{"compound": "Zr4Al", "space_group": "I4/m", "system": "(110) surface, 14.9 Å film", "method": "DFT-LDA", "electronic density of states near the Fermi level (within about 0.2 eV) [states/eV per atom]": 1.385}